Computed values

polar orthorhombic (Pca21) Hf0.5Zr0.5O2 with Pr on 12.5% of the cation sites and compensating vacancies on 3.12% of the O sites, zero stress, one Hf14Zr14Pr4O62 special quasirandom structure (SQS)
functional: r2SCAN+rVV10
mean Born effective charge on Pr atoms: 4.16 e
mean Born effective charge on Hf atoms: 5.18 e
mean Born effective charge on Zr atoms: 5.28 e
mean Born effective charge on O atoms: -2.63 e

ditantalum nitride (No. 164), freestanding NW (wire axis ∥ [2-1-10], D = 1.15 nm), 24 atoms per unit cell, composition Ta16N8, T = 300 K, transport along the wire axis
functional: PBEsol on rescaled r2SCAN geometries
remark: not checked against measurements
ballistic conductance at E − E_F = -0.2 eV: 7.21 G₀
ballistic conductance at E − E_F = -0.1 eV: 6.32 G₀
ballistic conductance at E − E_F = +0.1 eV: 5.43 G₀
ballistic conductance at E − E_F = +0.2 eV: 7.17 G₀

hexagonal lanthanum(III) oxide (No. 164), complex of a native O interstitial and Si at the La position, charge -1, at a 4-fold site of O, C1 but nearly Cs symmetry, local vibrational mode: the 5th highest of 5, mostly of atoms other than the defect's O and Si
functional: r2SCAN meta-GGA
remark: its lab check passed, but had no case like this; the structure may be metastable in r2SCAN; may lie within the host's longitudinal optical band
isotopic shift in harmonic frequency on substituting ¹⁸O for ¹⁶O at a site 2.56 Å from the defect's O: -16.0 1/cm

bare β-Ga2O3(010), ordered monolayer of the amine C8H19N (R-NH2 → RNH2*, R = octyl), 4.37 molecules per nm², 3 per cell
functional: optB88-vdW on rev-vdW-DF2 geometries
remark: not checked against measurements; the uncoated surface has a lower, rebuilt form; includes a rearrangement of the surface
ΔE_rxn per molecule (vs uncoated surface + gas, negative if favourable): -2.50 eV

silicon, complex of a native Si interstitial and a Bi substitutional, minimum-energy configuration at every charge state
functional: r2SCAN meta-GGA
minimum principal component of the elastic dipole tensor for q = 0 (positive = expansive): 8.6 eV
median of the three elastic dipole tensor eigenvalues for the defect with charge 0 (positive when the crystal tends to expand): 9.9 eV
highest principal component of the elastic dipole tensor, P_max (charge state 0, positive for expansion of the host): 30.9 eV

interstitial oxygen in amorphous indium gallium zinc oxide (In:Ga:Zn = 4:1:1), where, in charge state 0, a peroxide bond joins an O with 2.15 and 2.37 Å bonds to In and an O with 2.15, 2.28 and 2.38 Å bonds to In
functional: HSE06 (relaxed in HSE06)
remark: a learned potential made the glass; not checked against measurements, and a related check on crystals missed; one site in one model; includes a lasting rearrangement of the glass
correlation energy U including structural relaxation: -0.52 eV

monoclinic hafnium dioxide (No. 14), complex of Ti at the Hf position and Ca at the Hf position, minimum-energy configuration at every charge state
functional: HSE06 hybrid DFT
remark: the pair may not be bound; the supercell may bias an open shell's anisotropy; not checked against measurements
lowest eigenvalue of the elastic dipole tensor in charge state -3, with the Fermi level at the VBM (positive for lattice expansion): 5.4 eV
median eigenvalue of P_ij for q = -3 and E_F = E_v (positive = lattice expansion): 8.0 eV
highest principal component of the elastic dipole tensor, P_max (charge state -3, Fermi level at the valence band maximum, positive for expansion of the host): 20.1 eV

clean (110) surface of RuAl, surface Al atom (bonded to 6 Ru and 4 Al, and to Mg of the adsorbate; 0.1 Å below the adsorbate-free surface's top heavy atom; one of 2 alike) beside intact adsorbed MgCp2, at a coverage of 1.00/nm²
functional: PBEsol ΔSCF on r2SCAN+rVV10 geometries
remark: its lab check passed, but had no case like this; partly dissociated, with a bond stretched by over 18%; its calibration, in a metal, may not carry over; at best metastable, as a reacted form is lower
E_B(Al 2p3/2) (E_F = 0, calibrated to one experimental line): 71.93 eV

aqueous cleavage of the Si-O bond of Si-OH at a corner of the cage Si4O6, whose other corners bear H (a cluster model of SiO2) by water, in neat water with 3 additional explicit waters, associative route
functional: PBE0-D3(BJ)/SMD//B3LYP-D4
remark: this method missed its lab check; the change with temperature is unreliable
log10(k_Eyring/s⁻¹) per bond at 80 °C in pure water: 5.0
log10(k_Eyring/s⁻¹) per bond at 160 °C in pure water: 4.8

carbon (No. 227), S substitutional, charge +1, spin 1/2, about C3v symmetry, nucleus: C with 4 C at 1.54 to 1.56 Å, 2.83 Å from the atom with the most spin, mean of 3 alike
functional: HSE06 hybrid DFT
smallest-magnitude principal component of the carbon-13 HFC tensor: 11.0 MHz
middle principal component of the carbon-13 HFC tensor (ordered by magnitude): 11.4 MHz
¹³C hyperfine principal value A_zz (largest in magnitude): 13.9 MHz
core-polarization contribution to the ¹³C isotropic hyperfine coupling constant: 0.32 MHz

gaseous Co(C2Me2)(CO)2(NO)⁻, doublet, anion of: (2-butyne)dicarbonyl(nitrosyl)cobalt
functional: ωB97X-D3(BJ)
shortest centre–ligand Co–C bond distance: 1.782 Å
longest Co–C distance from the central atom to a ligand: 1.922 Å
r(Co-N): 2.069 Å
θ(C–Co–C): 110 degrees
C-Co-C2Me2 angle: 121 degrees
C–Co–N valence angle: 94 degrees

zincblende zinc(II) sulfide (No. 216), Sn at the Zn position, charge +2, atom: Sn with 4 S at 2.42 Å, part of the defect
functional: PBEsol ΔSCF on r2SCAN geometries
remark: such values missed their lab check, which had only other elements; less sure, as charge may have moved towards the hole
Sn 3d binding energy minus that of tin substituting for zinc in charge state 0: 2.20 eV